Simulation summary

crystal	system	method	remark	optical effective mass along c (undoped host with as many electrons in rigid bands) [m_e]	optical effective mass perpendicular to c (undoped host with as many electrons in rigid bands) [m_e]
Zn2SnO4 (P4122) with 6.25% F substitution for O (3.1×10²¹ cm⁻³)	neutral charge state, periodic dopant images, 3 Zn and 1 Sn nearest neighbours, cell held at the pristine r2SCAN lattice, site symmetry 1, SOC neglected	HSE06 on r2SCAN geometries	this method missed its lab check; another form is close in energy, and other methods may prefer it	0.556	0.573
wurtzite CdS (P63mc) with I on 6.25% of the S sites (1.2×10²¹ cm⁻³)	periodic array of neutral dopants, at the undoped r2SCAN+rVV10 lattice, no spin-orbit coupling	TASK on r2SCAN geometries	the same calculation in HSE06 missed its lab check	0.495	0.549
Se-site-doped 2H-WSe2 (P63/mmc) with an atomic ratio Cl/(Se + Cl) of 2.08% (6.7×10²⁰ cm⁻³)	layered bulk, neutral dopants in a periodic supercell, undoped r2SCAN+rVV10 lattice parameters, without SOC	r2SCAN on r2SCAN+rVV10 geometries	the same calculation in HSE06 missed its lab check	0.534	0.593
Zn2SnO4 (P4122) with 12.5% Al substitution for Zn (3.1×10²¹ cm⁻³)	neutral dopant in a periodic supercell, site coordinated by 6 O, undoped r2SCAN lattice parameters, without SOC	LAK on r2SCAN geometries	the same calculation in HSE06 missed its lab check	0.566	0.579
S_P-doped InAlP2 (P-4m2) at 3.12% site fraction, 6.8×10²⁰ S/cm³	atomically ordered alloy, neutral dopants on a regular lattice, r2SCAN cell of the dopant-free crystal, SOC off	TASK on r2SCAN geometries	the same calculation in HSE06 missed its lab check	0.373	0.539
La-doped InGaZnO4 (R3m, 11.1% of Zn sites substituted, 1.4×10²¹ cm⁻³)	crystalline, separate Ga and Zn layers, periodic dopants (q = 0), undoped r2SCAN cell, w/o SOC	r2SCAN meta-GGA	the same calculation in HSE06 missed its lab check	0.519	0.444